Simulation summary

| crystal | space group | functional | remark | formation enthalpy [eV per atom] |
|---|---|---|---|---|
| MoTi3 | Cmcm, No. 63 | r²SCAN | - | -0.03 |
| TiVPd8 | P4/m | MS-PBEl | doubtful: it includes the strain energy of another functional's geometry | -0.39 |